[r²SCAN shifted to the HSE06 gap] K3Na2RhF9 (C2/m, no. 12): refractive index at 589 nm for light polarized at 19° to a = 1.48, index of refraction at 3° to the b-axis for a wavelength of 589 nm = 1.55, n (λ = 589 nm, E at 20° to c) = 1.63
[r²SCAN+U shifted to the HSE06 gap] Mn3CrSn2(PO4)6 (P1, no. 1): n (λ = 589 nm, E at 55° to c) = 0.87, refractive index at 589 nm for light polarized at 9° to a = 1.01, n (λ = 589 nm, E at 42° to c) = 1.78
[r²SCAN+rVV10 shifted to the HSE06 gap] KCe2Ag3S6 (C2/m): refractive index at 589 nm for light polarized at 37° to a = 2.41, refractive index along the b axis at 589 nm = 2.90, n (λ = 589 nm, E at 42° to c) = 3.36
[r²SCAN+rVV10 shifted to the HSE06 gap] K3La2InS6 (C2/m, no. 12): RI (λ = 589 nm, ⊥ ab plane) = 2.21, refractive index along the b axis at 589 nm = 2.39, refractive index for 589 nm light polarised parallel to the a-axis = 2.39
[r²SCAN+rVV10 shifted to the HSE06 gap] In3OCl7 (P3m1, no. 156): real part of the refractive index at 589 nm with the electric field perpendicular to c = 1.92, n (E ∥ c, λ = 589 nm) = 1.88
[r²SCAN+U shifted to the HSE06 gap] NaCoMnCl6 (C2/c, no. 15): refractive index at 589 nm for light polarized at 33° to a = 1.73, n (λ = 589 nm, E at 35° to c) = 2.10, refractive index along the b axis at 589 nm = 2.29
[r²SCAN+rVV10 shifted to the HSE06 gap] C28H32CdO9 (C2, no. 5): RI (λ = 589 nm, ⊥ ab plane) = 1.65, refractive index along the b axis at 589 nm = 1.79, refractive index for 589 nm light polarised parallel to the a-axis = 2.03
[r²SCAN+rVV10 shifted to the HSE06 gap] GdDySe2I2 (Pmm2, no. 25): refractive index for 589 nm light polarised parallel to the a-axis = 2.47, refractive index along the b axis at 589 nm = 2.49, n (E ∥ c, λ = 589 nm) = 2.34